Crystal, Space group, Case, Functional, Remark, d_min(Li–first shell) [Å]
Li2SrHfGe2, "P-62m, No. 189", uniaxial strain ∥ [11-20]: -1.2%, DFT (PBE), doubtful: the cell may not be fully relaxed, 2.628